DFT results

| Formula | Symmetry | System | Functional | Remark | Result |
|---|---|---|---|---|---|
| zinc-blende SiGe | - | Sb_Si–P_Ge pair, an ordered alloy, charge +1, spin 1/2, about C3v symmetry, nucleus: Ge with 3 Si at 2.38 to 2.39 Å and 1 Sb at 2.61 Å, 4.43 Å from the atom with the most spin, mean of 3 alike | PBEsol on HSE06 geometries | - | Voronoi spin population of the atom 0.040 electrons |
| C | Fd-3m | Pt on C's site, charge -2, spin 1, about C3v symmetry, nucleus: Pt with 7 C at 1.89 to 2.52 Å, part of the defect and with the most spin | DD-PBE0 on HSE06 geometries | the ground state is unsure | Voronoi spin population of the atom 0.614 electrons |
| zinc-blende indium monophosphide | #216 | In_P, charge +3, spin 1/2, about Cs symmetry, nucleus: In with 4 P at 2.54 to 2.57 Å, 6.52 Å from the atom with the most spin, mean of 2 alike | DD-PBE0 on HSE06 geometries | this charge is never the stable one | Voronoi spin population of the atom 0.008 electrons |
| hafnium(IV) oxide (HfO2) | #29 | Sc_Hf–F_O pair, charge -1, spin 1/2, on the O site with 3 Hf at a mean 2.10 Å, about C1 symmetry, nucleus: Hf with 6 O at 2.06 to 2.34 Å and 1 F at 2.32 Å, with the most spin | DD-PBE0 on HSE06 geometries | this charge is never the stable one; the electron may be partly the host's own | Voronoi spin population of the atom 0.235 electrons |
| 4H-carborundum | - | Ti_Si–Sc_Si pair, 4H polytype, charge 0, spin 1/2, on the quasi-cubic site of Si and the quasi-cubic site of Si, about C1 symmetry, nucleus: C with 4 Si at 1.87 to 1.90 Å, 2.8 Å from the atom with the most spin, the higher in isotropic coupling's size of 2 such | r2SCAN on HSE06 geometries | - | Voronoi spin population of the atom 0.073 electrons |
| wurtzite aluminium nitride | - | Vac_Al–Mg_Al pair, charge -1, spin 3/2, about Cs symmetry, nucleus: Mg with 4 N at 2.00 to 2.03 Å, part of the defect, 2.02 Å from the atom with the most spin | DD-PBE0 on HSE06 geometries | - | Voronoi spin population of the atom 0.004 electrons |
| germanium-I | - | Co_Ge, at the measured lattice, charge -2, spin 3/2, about Td symmetry, nucleus: Ge with 4 Ge at 2.44 to 2.45 Å, 6.18 Å from the atom with the most spin, mean of 12 alike | DD-PBE0 on HSE06 geometries | - | Voronoi spin population of the atom 0.017 electrons |
| zircon-type hafnium(IV) silicate | - | Ti_Hf–P_Si pair, charge -3, spin 1, about C1 symmetry, nucleus: Si with 4 O at 1.60 to 1.63 Å, 3.49 Å from the atom with the most spin | r2SCAN on HSE06 geometries | - | Voronoi spin population of the atom 0.006 electrons |
| hafnium zirconate (HfZrO4) | #7 | Pt_Hf, polar orthorhombic phase, Hf and Zr in alternate (001) planes, charge -3, spin 1/2, about C1 symmetry, nucleus: Zr with 7 O at 2.07 to 2.32 Å, 3.9 Å from the atom with the most spin | PBEsol on HSE06 geometries | this charge is never the stable one | Voronoi spin population of the atom 0.012 electrons |
| monoclinic ZrO2 | P21/c | Si on Zr's site next to interstitial O, charge +1, spin 1/2, about C1 symmetry, nucleus: Zr with 7 O at 2.06 to 2.25 Å, 3.01 Å from the atom with the most spin | r2SCAN on HSE06 geometries | - | Voronoi spin population of the atom 0.001 electrons |
| diamond cubic Si | Fd-3m | Ga on Si's site next to interstitial Cr, charge 0, spin 5/2, about C3v symmetry, nucleus: Si with 4 Si at 2.35 to 2.42 Å and 1 Cr at 2.76 Å, 2.76 Å from the atom with the most spin, mean of 3 alike | hybrid DFT (HSE06) | - | Voronoi spin population of the atom 0.053 electrons; site-projected net spin of s character (PAW sphere) -0.001 electrons; integrated p spin density inside the atomic PAW sphere 0.006 electrons; d-projected spin magnetization within the atom's PAW sphere 0.005 electrons |
| cubic Y2O3 | Ia-3 | Ca on Y's site next to Si on Y's site, charge -1, spin 1/2, on the Y site with 6 O at a mean 2.28 Å and the Y site with 6 O at a mean 2.28 Å, about C1 symmetry, nucleus: Y with 6 O at 2.22 to 2.68 Å, 3.89 Å from the atom with the most spin | DD-PBE0 on HSE06 geometries | this charge is never the stable one | Voronoi spin population of the atom 0.209 electrons |